Q: What does rigid-ion Morse (force field) give for ZnSnO3 in C2/m (+1.5% shear strain between [100] and [010])?
A: The E_strained − E_unstrained is 0.593 meV/atom and the σ_shear is 1.038 GPa.

Q: What does PET-OMAD-S (machine-learned potential) give for O4SiSn in P2_1/c, monoclinic (-1.2% biaxial strain in the (001) plane)?
A: The E_strained − E_unstrained is 3.651 meV/atom and the mean biaxial stress (tension positive) is -5.027 GPa.

Task: estimate the DFT (r2SCAN) result for Cu3Ni2 in C2/m, monoclinic (-4.5% biaxial strain in the (001) plane).
Answer: E_strained − E_unstrained 41.73 meV/atom and mean biaxial stress (tension positive) -13.88 GPa

Q: What does PET-OMat-S (machine-learned potential) give for CrHfSb2 in P-3m1, trigonal (+1% biaxial strain in the (0001) plane)?
A: The E_strained − E_unstrained is 1.092 meV/atom and the mean biaxial stress (tension positive) is 0.803 GPa.

Task: estimate the PET-MAD-S 1.6+D3(BJ) (machine-learned potential) result for MoS6W2 in P3m1, trigonal (-3% biaxial strain in the (0001) plane).
Answer: E_strained − E_unstrained 32.22 meV/atom and mean biaxial stress (tension positive) -9.719 GPa

Q: What does PET-OMat-S (machine-learned potential) give for Zr2TaCo2Si3 in Cmc21 (-1.6% biaxial strain in the (001) plane)?
A: The E_strained − E_unstrained is 8.596 meV/atom and the mean biaxial stress (tension positive) is -5.797 GPa.

Task: estimate the PET-OMat-S+D3(BJ) (machine-learned potential) result for W3MoS2Se6 in P3m1 (+1.2% uniaxial strain along [11-20]).
Answer: E_strained − E_unstrained 1.524 meV/atom and uniaxial stress σ (positive in tension) 2.087 GPa

Q: What does PET-MAD-S 1.6 (machine-learned potential) give for GeSi in R-3m, rhombohedral (+0.5% biaxial strain in the (0001) plane)?
A: The E_strained − E_unstrained is 0.587 meV/atom and the mean biaxial stress (tension positive) is 0.872 GPa.

Q: What does Stillinger-Weber (force field) give for CdSeTeZn in P3m1, trigonal (+1.6% uniaxial strain along [11-20], other dimensions held)?
A: The E_strained − E_unstrained is 1.926 meV/atom and the uniaxial stress σ (positive in tension) is 1.372 GPa.

Task: estimate the DFT (PBE) result for GeSi2Sn in P3m1, trigonal (-1.5% biaxial strain in the (0001) plane).
Answer: E_strained − E_unstrained 5.503 meV/atom and mean biaxial stress (tension positive) -2.336 GPa

Q: What does PET-OMat-S (machine-learned potential) give for a nanosheet of Br4LaNd (+6% biaxial strain in its plane)?
A: The E_strained − E_unstrained is 63.13 meV/atom and the avg. in-plane σ2D (tension > 0) is 3.275 N/m.

Task: estimate the DFT (PBE) result for In2GaAlN4 in Cm (-2% uniaxial strain along [100]).
Answer: E_strained − E_unstrained 3.506 meV/atom and uniaxial stress σ (positive in tension) -4.058 GPa

Q: What does CHGNet 0.3.0 (machine-learned potential) give for LaLuO3 in P3m1, trigonal (+4.5% shear strain between [0001] and [1-100])?
A: The E_strained − E_unstrained is 4.826 meV/atom and the σ_shear is 2.126 GPa.

Q: What does PET-OMat-S (machine-learned potential) give for MoN2Ti in P3m1, trigonal (+2.4% biaxial strain in the (0001) plane)?
A: The E_strained − E_unstrained is 15.58 meV/atom and the mean biaxial stress (tension positive) is 9.790 GPa.

Task: estimate the PET-OMAD-S (machine-learned potential) result for Cd3Pd in Pm-3m, cubic (+1.5% uniaxial strain along [001]).
Answer: E_strained − E_unstrained 0.406 meV/atom and uniaxial stress σ (positive in tension) 0.591 GPa

Task: estimate the DFT (PBEsol) result for cubic CsCdCl3 in Pm-3m (+1.5% biaxial strain in the (001) plane).
Answer: E_strained − E_unstrained 2.560 meV/atom and mean biaxial stress (tension positive) 0.987 GPa